{"compound": "HfTiO2S2", "space_group": "Cmmm, orthorhombic", "method": "DFT-PBEsol", "calculated E_g [eV]": 0.00}
{"compound": "HfGe2Si3N8", "space_group": "C2, monoclinic", "method": "PBE0@PBE", "calculated E_g [eV]": 4.15}
{"compound": "Ge2ZrTiO6", "space_group": "Pmm2, orthorhombic", "method": "DFT-HSE06", "calculated E_g [eV]": 3.32}
{"compound": "ordered Sn0.2Si0.8", "space_group": "R-3m, rhombohedral", "system": "biaxial ε_∥ = +1.2%, (10-10) plane", "method": "DFT-PBE", "calculated E_g [eV]": 0.00}
{"compound": "RuCuAl4", "space_group": "Cmmm, orthorhombic", "method": "optB88-vdW", "calculated E_g [eV]": 0.00}
{"compound": "monoclinic Nb6C5", "system": "+2.4% strain along [100], no Poisson relaxation", "method": "DFT-PBEsol", "calculated E_g [eV]": 0.00, "observed": "unstrained Nb6C5 (phase not stated): band gap 0 eV (a metal, no gap)"}
{"compound": "VAlO3", "space_group": "R-3", "system": "-4.5% biaxial strain in the (0001) plane", "method": "DFT-PBE", "calculated E_g [eV]": 0.00}
{"compound": "SnMgSSe", "space_group": "Pmm2", "system": "on the lattice of PbMgSSe", "method": "TASK", "calculated E_g [eV]": 1.10}
{"compound": "HfZr2TiO8", "space_group": "C222, orthorhombic", "method": "GW (G0W0 from PBE)", "calculated E_g [eV]": 4.80}
{"compound": "Mg6S4TeSe", "space_group": "P3, trigonal", "system": "biaxial ε_∥ = -2.4%, (0001) plane", "method": "mBJ", "calculated E_g [eV]": 3.98}
{"compound": "Ga2BAs3", "space_group": "P3m1", "system": "+2% biaxial strain in the (0001) plane", "method": "DFT-HSE06", "calculated E_g [eV]": 0.43}
{"compound": "As4P3Br3", "system": "2D form, uniaxial ε = +1.2% along the shortest lattice translation", "method": "HSE06@PBE", "calculated E_g [eV]": 1.44}